DFT results

Task: estimate the GGA-PBEsol result for the (001) surface of LiTiSi2O6 (C2/c) (9.9 Å film).
Answer: largest spin moment on one atom 0.000 μB

Task: estimate the HSE06+D3(BJ) result for SnZnTe$_{2}$ (P6$_{3}$mc).
Answer: calculated smallest direct gap 0.825 eV